Computed values

Task: estimate the r2SCAN+rVV10 result for aluminum arsenide (temperature: 450).
Answer: largest principal value of the r2SCAN BTE lattice thermal conductivity tensor at 450 K 58.66 W/(m·K), direction-averaged phonon thermal conductivity of the isotopically pure crystal at 450 K from the Boltzmann transport equation with r2SCAN 58.66 W/(m·K), four-phonon (4ph) share of scattering among the phonons responsible for heat transport at 450 K from the Peierls–Boltzmann equation in r2SCAN 24.4 %, phonon mean free path at 50% cumulative lattice thermal conductivity at 450 K (BTE, r2SCAN) 230.8 nm, lattice thermal conductivity along the a axis at 450 K from the Boltzmann transport equation with r2SCAN 58.66 W/(m·K) and κL along b at 450 K (r2SCAN, phonon BTE) 58.66 W/(m·K)